| crystal | space group | functional | result |
|---|---|---|---|
| CuAuSe2S2 | P21/m | DFT-r2SCAN | field gradient Vzz (Cu) -2.76 ×10²¹ V/m²; field gradient's asymmetry (Cu) 0.39; quadrupole coupling size (Cu) 14.7 MHz; highest NQR line (Cu) 7.54 MHz; field gradient Vzz (Se) 45.6 ×10²¹ V/m²; field gradient's asymmetry (Se) 0.82 |
| monoclinic Pu$_2$Br$_2$F$_3$ | C2/m, no. 12 | r2SCAN+U | field gradient Vzz (Br) 11.8 ×10²¹ V/m²; field gradient's asymmetry (Br) 0.19; quadrupole coupling size (Br) 88.0 MHz; highest NQR line (Br) 44.3 MHz |
| monoclinic CuCoS$_2$O$_8$ | P2$_1$/c, no. 14 | r2SCAN+U | field gradient Vzz (Cu) -15.3 ×10²¹ V/m²; field gradient's asymmetry (Cu) 0.05; quadrupole coupling size (Cu) 81.4 MHz; highest NQR line (Cu) 40.7 MHz; field gradient Vzz (Co) -9.25 ×10²¹ V/m²; field gradient's asymmetry (Co) 0.18 |
| pachnolite (NaCaAlF$_6$·H$_2$O) | - | DFT-r2SCAN | field gradient Vzz (Na) 0.47 ×10²¹ V/m²; field gradient's asymmetry (Na) 0.71; quadrupole coupling size (Na) 1.18 MHz; highest NQR line (Na) 0.638 MHz; field gradient Vzz (Al) -0.41 ×10²¹ V/m²; field gradient's asymmetry (Al) 0.79 |
| Cu13CrGe3S16 | P-43n | DFT-r2SCAN | field gradient Vzz (Cr) 0.00 ×10²¹ V/m²; field gradient Vzz (Ge) 0.27 ×10²¹ V/m²; field gradient's asymmetry (Ge) 0.00; quadrupole coupling size (Ge) 1.30 MHz; highest NQR line (Ge) 0.217 MHz |
| cubic Pb$_2$Rb$_2$O$_3$ | I2$_1$3, no. 199 | DFT-r2SCAN | field gradient Vzz (Rb) 1.82 ×10²¹ V/m²; field gradient's asymmetry (Rb) 0.00; quadrupole coupling size (Rb) 5.89 MHz; highest NQR line (Rb) 2.94 MHz; field gradient Vzz (Pb) -29.4 ×10²¹ V/m²; field gradient's asymmetry (Pb) 0.00 |
| NiSiAsP2 | Cm | DFT-r2SCAN | field gradient Vzz (As) 11.2 ×10²¹ V/m²; field gradient's asymmetry (As) 0.11; quadrupole coupling size (As) 84.6 MHz; highest NQR line (As) 42.4 MHz |
| monoclinic YRbP$_4$O$_{12}$ | P2$_1$/c, no. 14 | DFT-r2SCAN | field gradient Vzz (Rb) -3.25 ×10²¹ V/m²; field gradient's asymmetry (Rb) 0.47; quadrupole coupling size (Rb) 10.5 MHz; highest NQR line (Rb) 5.43 MHz; field gradient Vzz (Y) 4.91 ×10²¹ V/m²; field gradient's asymmetry (Y) 0.97 |
| tetragonal Mo$_2$SrGe$_2$C | P4/mmm, no. 123 | DFT-r2SCAN | field gradient Vzz (Sr) -4.75 ×10²¹ V/m²; field gradient's asymmetry (Sr) 0.00; quadrupole coupling size (Sr) 35.0 MHz; highest NQR line (Sr) 5.83 MHz; field gradient Vzz (Mo) 17.4 ×10²¹ V/m²; field gradient's asymmetry (Mo) 0.68 |
| orthorhombic BaZn$_2$B$_2$O$_6$ | P2$_1$2$_1$2$_1$, no. 19 | DFT-r2SCAN | field gradient Vzz (Ba) 8.33 ×10²¹ V/m²; field gradient's asymmetry (Ba) 0.22; quadrupole coupling size (Ba) 47.5 MHz; highest NQR line (Ba) 24.0 MHz |
| orthorhombic Ag$_2$Mg$_5$La | Immm, no. 71 | DFT-r2SCAN | field gradient Vzz (La) 10.7 ×10²¹ V/m²; field gradient's asymmetry (La) 0.44; quadrupole coupling size (La) 53.4 MHz; highest NQR line (La) 11.2 MHz; field gradient Vzz (Ag) 2.13 ×10²¹ V/m²; field gradient's asymmetry (Ag) 0.70 |
| NaSbPo2 | C2/c | r2SCAN+rVV10 | field gradient Vzz (Na) 0.68 ×10²¹ V/m²; field gradient's asymmetry (Na) 0.04; quadrupole coupling size (Na) 1.71 MHz; highest NQR line (Na) 0.857 MHz; field gradient Vzz (Sb) 11.1 ×10²¹ V/m²; field gradient's asymmetry (Sb) 0.82 |
| rhombohedral NpTeO$_6$ | R-3, no. 148 | DFT-r2SCAN | field gradient Vzz (Te) -0.76 ×10²¹ V/m²; field gradient's asymmetry (Te) 0.00; field gradient Vzz (O) 11.7 ×10²¹ V/m²; field gradient's asymmetry (O) 0.17; quadrupole coupling size (O) 7.26 MHz; highest NQR line (O) 2.17 MHz |
| monoclinic TiP$_4$O$_{12}$ | C2/c, no. 15 | DFT-r2SCAN | field gradient Vzz (Ti) -2.90 ×10²¹ V/m²; field gradient's asymmetry (Ti) 0.65; quadrupole coupling size (Ti) 17.3 MHz; highest NQR line (Ti) 3.54 MHz |
| triclinic C$_8$H$_{16}$N$_2$O$_{12}$Se$_2$V$_2$ | P-1, no. 2 | r2SCAN+rVV10 | field gradient Vzz (N) -2.29 ×10²¹ V/m²; field gradient's asymmetry (N) 0.13; quadrupole coupling size (N) 1.13 MHz; highest NQR line (N) 0.886 MHz; field gradient Vzz (V) 3.70 ×10²¹ V/m²; field gradient's asymmetry (V) 0.13 |
| orthorhombic BiBa$_3$P | Pnma, no. 62 | r2SCAN+rVV10 | field gradient Vzz (Bi) -11.8 ×10²¹ V/m²; field gradient's asymmetry (Bi) 0.04; quadrupole coupling size (Bi) 120 MHz; highest NQR line (Bi) 20.0 MHz; field gradient Vzz (P) 1.28 ×10²¹ V/m²; field gradient's asymmetry (P) 0.58 |